DFT results

Task: estimate the r2SCAN result for the (010) surface of CdHg4S5 (Cm) (6.2 Å film).
Answer: calculated band-gap energy 1.29 eV